formula  symmetry  case  method  remark  density of states within about 0.2 eV of the Fermi level [states/eV per atom]
AuPdCa₂(010) slab  No. 11  t_film = 4.5 Å  WC  doubtful  0.532
AgBa₂(101) slab  No. 139  t_film = 11.7 Å  PBEsol+D3(BJ)  -  1.165
Sc₄SiPS₂(100) slab  No. 119  t_film = 5.2 Å  DFT-PBEsol  doubtful  0.406
Sn₃Pd₄Mg₂  -  (001) thin film, ~9 Å thick ({0001} of the parent hexagonal lattice), outermost Sn replaced by Si  MVS  -  0.386